Calculations on the S–Ge complex (S_N–Ge_Al) in wurtzite AlN (charge -1, spin 1/2, about Cs symmetry, nucleus: Al with 4 N at 1.86 to 1.91 Å, 3.18 Å from the atom with the most spin, mean of 2 alike) with r2SCAN on HSE06 geometries yield a quadrupole coupling eQVzz/h of ²⁷Al of -3.24 MHz and a net spin on the atom (in its Voronoi cell) of 0.006 electrons.